Calculated properties

With DFT-r2SCAN, we obtain for CuNbMoTe4 (Pbcm) (temperature: 300) a κ$_{ph}$ ∥ c (300 K, BTE, r2SCAN) of 10.22 W/m-K.
Calculations on GaTaMoO$_{6}$ (P4$_{2}$nm) with DFT-r2SCAN yield an atomic volume of 10.9 A^3/atom.
Calculations on the Fe$_{3}$RhO$_{6}$ (01$\bar{1}$2) surface (R3) with r²SCAN+U yield an E$_{surf}$ of 1.39 J m⁻².
Calculations on chalcopyrite CuAlTe$_{2}$ (carriers: holes) with full matrix elements in PBEsol, on HSE06's bands yield a hole mobility μ$_{h}$ (full matrix elements) of 300 cm2/V·s.